We ran DFT (PBEsol) on the (0001) surface of SnO2 (P3121) (6.3 Å film) and found that its calculated E_gap is 1.44 eV. Experimentally, bulk SnO2 (rutile, P42/mnm) has a band gap of 3.6 eV (direct, low temperature).